Computed values

Q: What does DD-PBE0 on HSE06 geometries give for Oᵢ–In_Si in diamond cubic silicon (charge 0, spin 1/2, about Cs symmetry, nucleus: Si with 1 O at 1.62 Å, 2 Si at 2.30 Å and 1 In at 2.65 Å, with the most spin)?
A: The local spin population from Voronoi analysis is 0.251 electrons.

Q: What does DD-PBE0 on HSE06 geometries give for an As_N center in β-silicon nitride (charge -1, spin 1/2, on the N site with 3 Si at a mean 1.74 Å, about C1 symmetry, nucleus: Si with 4 N at 1.70 to 1.73 Å, 4.75 Å from the atom with the most spin) (remark: this charge is never the stable one)?
A: The local spin population from Voronoi analysis is 0.018 electrons.

Task: estimate the HSE06 result for As on Si's site next to interstitial F in α-quartz SiO2 (P3221) (charge +1, spin 1/2, about C1 symmetry, nucleus: Si with 4 O at 1.60 to 1.65 Å, 2.57 Å from the atom with the most spin).
Answer: local spin population from Voronoi analysis -0.005 electrons, atomic s spin population ρs (PAW sphere) -0.002 electrons, p-orbital spin population in the atom's PAW sphere -0.004 electrons and integrated d spin density inside the atomic PAW sphere -0.001 electrons

Q: What does HSE06 give for F on C's site next to N on C's site in 4H-SiC (P63mc) (4H polytype, charge +1, spin 1/2, on the hexagonal site of C and the quasi-cubic site of C, about C1 symmetry, nucleus: F with 1 Si at 1.61 Å, part of the defect, 2.24 Å from the atom with the most spin) (remark: this charge is never the stable one)?
A: The local spin population from Voronoi analysis is 0.053 electrons, the atomic s spin population ρs (PAW sphere) is 0.002 electrons and the p-orbital spin population in the atom's PAW sphere is 0.017 electrons.

Q: What does r2SCAN on HSE06 geometries give for a La_Hf center in monoclinic hafnium oxide (charge +2, spin 3/2, about C1 symmetry, nucleus: Hf with 7 O at 2.00 to 2.31 Å, 6.61 Å from the atom with the most spin) (remark: a lower, rearranged state exists)?
A: The local spin population from Voronoi analysis is -0.012 electrons.

Task: estimate the DD-PBE0 on HSE06 geometries result for Fe on Si's site in Si2N2O (Cmc21) (charge +1, spin 3/2, about C1 symmetry, nucleus: Fe with 1 O at 1.74 Å and 3 N at 1.79 to 1.80 Å, part of the defect and with the most spin) (remark: the ground state is unsure).
Answer: local spin population from Voronoi analysis 3.358 electrons